Computed values

PtSi–GaP(001) interface by r2SCAN with HSE06 band edges (remark: this method failed a lab check: a barrier's change between two contacts on one III–V crystal; this method failed a lab check: a barrier's change between two nitrides or other such compounds on Si or Ge) => n-type Schottky barrier height 1.44 eV, p-type Schottky barrier height 0.796 eV
rhombohedral Sb(0001) on orthorhombic MoO₃(100) by r2SCAN+rVV10 with HSE06 band edges (remark: this method failed a lab check: a barrier's change between two metals on one substrate) => n-type Schottky barrier height 0.292 eV, p-type Schottky barrier height 2.91 eV
cubic HoRh(100) on cubic CaO(100) by r2SCAN+rVV10 with HSE06 band edges (remark: this method failed a lab check: a barrier's change between two metals on one substrate; 4f levels left out) => n-type Schottky barrier height 2.19 eV, p-type Schottky barrier height 3.13 eV
hexagonal Ti(0001) on 4H SiC(101̄0) by r2SCAN+rVV10 with HSE06 band edges (remark: this method failed a lab check: a barrier's change between two metals on one substrate) => n-type Schottky barrier height 1.28 eV, p-type Schottky barrier height 1.86 eV
hexagonal Ru(101̄0) on tetragonal BiOCl(001) by r2SCAN+rVV10 with HSE06 band edges (remark: this method failed a lab check: a barrier's change between two metals on one substrate) => n-type Schottky barrier height -0.271 eV, p-type Schottky barrier height 3.63 eV
cubic Fe₄N(111) on cubic K₂Se(111) by r2SCAN+rVV10 with HSE06 band edges (remark: this method failed a lab check: a barrier's change between two metals on one substrate) => n-type Schottky barrier height 0.266 eV, p-type Schottky barrier height 2.69 eV
Ga on BeTe(110) by r2SCAN with HSE06 band edges (remark: this method failed a lab check: a barrier's change between two contacts on one III–V crystal; this method failed a lab check: a barrier's change between two nitrides or other such compounds on Si or Ge) => n-type Schottky barrier height 1.39 eV, p-type Schottky barrier height 1.02 eV
cubic Ag(100) on orthorhombic SrZrO₃(010) by r2SCAN+rVV10 with HSE06 band edges (remark: this method failed a lab check: a barrier's change between two metals on one substrate) => n-type Schottky barrier height 1.82 eV, p-type Schottky barrier height 3.48 eV